Ti3Zn2N in P4132, neutral Ti vacancy, 24-atom cell / LDA / density of states within about 0.4 eV of the Fermi energy: 0.872 states/eV per atom
Ca2Ag5Zn2 in P4/mmm, #123 / r²SCAN / density of states within about 0.4 eV of the Fermi energy: 0.366 states/eV per atom